DFT results

gas-phase reaction Hf(MeCp)2(CH3)2 + HOSiH2OSiH2OH → Hf(OSiH2OSiH2OH)(MeCp)2(CH3) + CH4, second reactant: a molecular model of a pair of neighbouring silanols; surface modeled: silica by r2SCAN-D4//ωB97X-D3(BJ) (remark: not checked against measurements) => molar reaction enthalpy Δ_rH at T = 298 K -213.1 kJ mol⁻¹
gas-phase reaction AsH2(tBu) → AsH + isobutane by ωB97M-V//PBE0-D3(BJ) (remark: not checked against measurements) => ΔH(298 K) of reaction 123.2 kJ mol⁻¹, Gibbs free energy of reaction at 298 K and 1 bar 80 kJ mol⁻¹, Gibbs free energy of reaction at 500 K and 1 bar 50 kJ mol⁻¹, Gibbs free energy of reaction at 700 K and 1 bar 22 kJ mol⁻¹